First-principles data

Task: estimate the DFT (PBEsol) result for Au₂Te₂Se (C2/m).
Answer: density 10.51 g/cm³, mean distance to the nearest neighbour 2.763 Å, lattice constant a 7.018 Å, lattice constant b 4.044 Å, lattice constant c 8.429 Å and β of the conventional cell 105.9 °